| Crystal | Functional | Shortest film–substrate distance [angstrom] | Interface dipole (ID) [eV] |
|---|---|---|---|
| cubic TiRu(110)/rhombohedral RbDyO2(10-14), fit 2 | r2SCAN+rVV10 | 1.92 | 3.71 |